DFT results

- triclinic C36H26Cl2N2O8 in P-1, No. 2: r2SCAN+rVV10 per-atom electron population of the occupied C(2p) states 2.6, mean energy of the filled carbon 2p states measured from the valence band edge -5.13 eV, per-atom electron population of the occupied H(1s) states 0.6, mean energy of the filled hydrogen 1s states measured from the valence band edge -6.32 eV, per-atom electron population of the occupied O(2p) states 4.7, mean energy of the filled oxygen 2p states measured from the valence band edge -3.55 eV
- monoclinic SrAsS3 in P21/c, No. 14: r2SCAN+rVV10 strontium electric field gradient (Vzz) -2.62 ×10²¹ V/m², Sr quadrupolar asymmetry parameter ηQ 0.14, magnitude of e²qQ/h at the Sr site 19.3 MHz, highest Sr NQR frequency 3.21 MHz, arsenic electric field gradient (Vzz) 1.32 ×10²¹ V/m², As quadrupolar asymmetry parameter ηQ 0.73